{"compound": "RhRu5", "space_group": "No. 155", "method": "HSE06", "DOS within ~0.2 eV of E_F [states/eV per atom]": 0.737}
{"compound": "Zr2Sc3N4", "space_group": "No. 166", "system": "(10-11) face, film thickness 5.5 Å", "method": "r²SCAN+SOC", "DOS within ~0.2 eV of E_F [states/eV per atom]": 0.599}
{"compound": "CuPd2Zr", "system": "thin (100)-oriented layer, ~8 Å thick ({110} of the parent tetragonal lattice), outermost Cu replaced by Au", "method": "vdW-DF3-opt1", "DOS within ~0.2 eV of E_F [states/eV per atom]": 0.828}
{"compound": "Heusler SnNi2Nb", "system": "(110) face, film thickness 6.5 Å", "method": "r2SCAN", "DOS within ~0.2 eV of E_F [states/eV per atom]": 0.912}
{"compound": "IrSc6Sb2", "space_group": "No. 189", "system": "(10-10) face, film thickness 13.2 Å", "method": "HSE12", "DOS within ~0.2 eV of E_F [states/eV per atom]": 0.606}
{"compound": "Bi3Pd2Sr2", "space_group": "No. 12", "system": "(100) face, film thickness 5.3 Å", "method": "v2-sregTM", "DOS within ~0.2 eV of E_F [states/eV per atom]": 0.301}
{"compound": "Al3Dy", "system": "thin (111)-oriented layer, approx. thickness 7 Å, La instead of the outermost Dy", "method": "LDA", "DOS within ~0.2 eV of E_F [states/eV per atom]": 1.602, "largest local spin magnetic moment μ_spin [Bohr magnetons]": 4.755}
{"compound": "GaZnNb", "space_group": "No. 129", "system": "(100) face, film thickness 9.2 Å", "method": "r2SCAN", "DOS within ~0.2 eV of E_F [states/eV per atom]": 0.543}
{"compound": "NpTe", "space_group": "No. 225", "system": "(110) face, film thickness 4.3 Å", "method": "r²SCAN+SOC", "DOS within ~0.2 eV of E_F [states/eV per atom]": 0.813, "largest local spin magnetic moment μ_spin [Bohr magnetons]": 4.264, "magnitude of the largest atomic orbital magnetic moment [Bohr magnetons]": 1.528}
{"compound": "In5Zr4Sc", "space_group": "No. 123", "system": "(101) face, film thickness 9.3 Å", "method": "LDA", "DOS within ~0.2 eV of E_F [states/eV per atom]": 0.922}
{"compound": "Ni2IrSb6", "space_group": "No. 162", "method": "PBEsol", "DOS within ~0.2 eV of E_F [states/eV per atom]": 0.312, "G_VRH [GPa]": 68.60, "E_Hill [GPa]": 170.5, "elastic tensor component C11 [GPa]": 207.9, "elastic tensor component C12 [GPa]": 73.05, "elastic tensor component C13 [GPa]": 74.61}
{"compound": "Ta2La3N6", "system": "thin (101)-oriented layer, approx. thickness 12 Å, Sb instead of the outermost Ta", "method": "r2SCAN", "DOS within ~0.2 eV of E_F [states/eV per atom]": 0.305}
{"compound": "CuPt3Sc3Ge2", "space_group": "No. 189", "system": "(10-10) face, film thickness 5.7 Å", "method": "HSE06", "DOS within ~0.2 eV of E_F [states/eV per atom]": 0.475}
{"compound": "Mo5Ta2", "space_group": "No. 166", "system": "(10-11) face, film thickness 7.6 Å", "method": "r²SCAN+SOC", "DOS within ~0.2 eV of E_F [states/eV per atom]": 0.847}
{"compound": "BiPd5Se2", "space_group": "No. 139", "system": "nanosheet, 2L", "method": "LDA", "remark": "doubtful", "DOS within ~0.2 eV of E_F [states/eV per atom]": 0.594}
{"compound": "MgHfZrZn", "space_group": "P4mm", "system": "(110) surface, 10.9 Å film", "method": "PBEsol", "DOS within ~0.2 eV of E_F [states/eV per atom]": 0.970}